Computed values

AgGa(SeO4)2 (space group C2/m, #12); r2SCAN shifted to the HSE06 gap; refractive index along the b axis at 589 nm: 1.82; RI at 589 nm (vibration direction 31° from a): 1.82; refractive index n for 589 nm light polarised at 29° to the c axis: 1.88
InSn4Te5 (space group R-3m, #166); r2SCAN+rVV10; incompressibility: 47 GPa